Simulation summary

Compound  Space group  Theory  Remark  Result
Ag2H5Na3  C2/m, #12  DFT (r2SCAN)  doubtful  mh* (harmonic average over directions) 0.944 m_0
SrLaPSe  R3m  TASK  -  mh* (harmonic average over directions) 0.835 m_0
ordered Mg0.8Cd0.2Se  R3m, #160  DFT (LDA)  -  mh* (harmonic average over directions) 0.401 m_0
AlAs3B3Sb  Pm, #6  DFT (r2SCAN)  -  mh* (harmonic average over directions) 0.271 m_0
Al2S2Se  I41md  DFT (PBEsol)  -  mh* (harmonic average over directions) 1.835 m_0; arithmetic mean of the Voigt and Reuss shear moduli 19.59 GPa; Young's modulus E in the Hill approximation 48.00 GPa; elastic constant C11 70.41 GPa; elastic constant C12 10.21 GPa; elastic constant C13 13.33 GPa
Pb4HgSe2Te3  R3m  r2SCAN+rVV10  -  mh* (harmonic average over directions) 0.529 m_0
As2SSc2Te5  R3m, #160  DFT (LDA)  -  mh* (harmonic average over directions) 0.285 m_0
ordered Sc0.5In0.5N  I41/amd, #141  DFT (r2SCAN)  -  mh* (harmonic average over directions) 0.557 m_0; arithmetic mean of the Voigt and Reuss shear moduli 120.6 GPa; Young's modulus E in the Hill approximation 300.5 GPa; elastic constant C11 316.4 GPa; elastic constant C12 128.2 GPa
CuLiSc2Se4  I-42m, #121  DFT (PBEsol)  -  mh* (harmonic average over directions) 1.710 m_0; arithmetic mean of the Voigt and Reuss shear moduli 9.02 GPa; Young's modulus E in the Hill approximation 25.42 GPa; elastic constant C11 56.23 GPa; elastic constant C12 45.48 GPa
CdAl4As4Se  R3m  SCAN  -  mh* (harmonic average over directions) 0.290 m_0
Ca6FNPbSn  F-43m, #216  DFT (r2SCAN)  -  mh* (harmonic average over directions) 0.095 m_0; ω_max(Γ) of the simulation cell 429.5 1/cm; mixing energy relative to Ca6Pb2NF and Ca6Sn2NF in the Fm-3m structure 0.193 meV atom⁻¹
As2HfRh2Zr  P-4m2, #115  DFT (PBEsol)  -  mh* (harmonic average over directions) 0.324 m_0; arithmetic mean of the Voigt and Reuss shear moduli 62.04 GPa; Young's modulus E in the Hill approximation 165.4 GPa; elastic constant C11 255.4 GPa; elastic constant C12 106.4 GPa
Sr2OBr2  Ibam  DFT (LDA)  doubtful  mh* (harmonic average over directions) 2.172 m_0
RbSeTl  F-43m, #216  DFT (PBEsol)  -  mh* (harmonic average over directions) 0.967 m_0; elastic constant C11 32.20 GPa; elastic constant C12 15.42 GPa; elastic constant C44 -4.44 GPa
Al3AsPSb  C2221, #20  mBEEF  -  mh* (harmonic average over directions) 0.348 m_0
AgAu2Cl6K3  C2/m, #12  DFT (r2SCAN)  doubtful  mh* (harmonic average over directions) 2.839 m_0
CCsNO  R3m, #160  WC  doubtful  mh* (harmonic average over directions) 2.551 m_0
BaCa5HfO8  Immm, #71  HLE17  doubtful  mh* (harmonic average over directions) 1.252 m_0
Cu2KNaSe2  P-3m1, #164  WC  doubtful: the gap is so narrow that the bands may be inverted  mh* (harmonic average over directions) 0.123 m_0
CaN4SrTi2  P4mm, #99  DFT (LDA)  -  mh* (harmonic average over directions) 0.312 m_0
Cd2H6Sr  P-31m, #162  DFT (PBEsol)  -  mh* (harmonic average over directions) 0.420 m_0; arithmetic mean of the Voigt and Reuss shear moduli 9.36 GPa; Young's modulus E in the Hill approximation 25.98 GPa; elastic constant C11 66.58 GPa; elastic constant C12 39.86 GPa; elastic constant C13 25.39 GPa
Cs2PdTe2  Immm, #71  DFT (PBEsol)  -  mh* (harmonic average over directions) 0.616 m_0
AsBrSr2  R-3m, #166  vdW-DF-cx  -  mh* (harmonic average over directions) 0.562 m_0
Ac2INTe  C2/m, #12  DFT (r2SCAN)  -  mh* (harmonic average over directions) 0.913 m_0; ω_max(Γ) of the simulation cell 447.6 1/cm